Calculated properties

* SnSiO4 in Cmmm, +3.6% shear strain between [100] and [001]: CHGNet 0.3.0 (machine-learned potential) (remark: without LO-TO splitting) highest zone-center phonon frequency 808 cm⁻¹
* SnGeSi14 in P-42m, tetragonal: PBEsol (remark: without LO-TO splitting) highest zone-center phonon frequency 492 cm⁻¹
* CoAl3 in P4/mmm, tetragonal, +1.2% strain applied along the [100] axis: PET-OMat-S (machine-learned potential) (remark: without LO-TO splitting) highest zone-center phonon frequency 294 cm⁻¹
* MgZnPI, two-dimensional structure, +2% in-plane uniaxial strain perpendicular to the shortest lattice vector: MACE-MPA-0+D3(BJ) (machine-learned potential) (remark: without LO-TO splitting) highest zone-center phonon frequency 378 cm⁻¹
* CuSr2CBr in P4/mmm: PET-OMAD-S (machine-learned potential) (remark: without LO-TO splitting) highest zone-center phonon frequency 678 cm⁻¹
* ScNi2 in Fd-3m, cubic: PET-MAD-S 1.6 (machine-learned potential) (remark: without LO-TO splitting) highest zone-center phonon frequency 331 cm⁻¹
* PdTiGe2 in Pmm2, orthorhombic: MACE-MPA-0 (machine-learned potential) (remark: doubtful: it relaxed to a cell whose proportions differ from the given one's by over 8%; without LO-TO splitting) highest zone-center phonon frequency 239 cm⁻¹
* fluorite-type Al2Cu in Fm-3m, cubic: r2SCAN (remark: without LO-TO splitting) highest zone-center phonon frequency 288 cm⁻¹
* LiAgH2 in Pmn21: LDA (remark: without LO-TO splitting) highest zone-center phonon frequency 1377 cm⁻¹
* HfWO5 in Pm, monoclinic: CHGNet 0.3.0 (machine-learned potential) (remark: without LO-TO splitting) highest zone-center phonon frequency 845 cm⁻¹
* CoTe in P63/mmc, hexagonal: PBEsol (remark: without LO-TO splitting) highest zone-center phonon frequency 243 cm⁻¹
* SnGeS4 in P-421m: PBE (remark: without LO-TO splitting) highest zone-center phonon frequency 353 cm⁻¹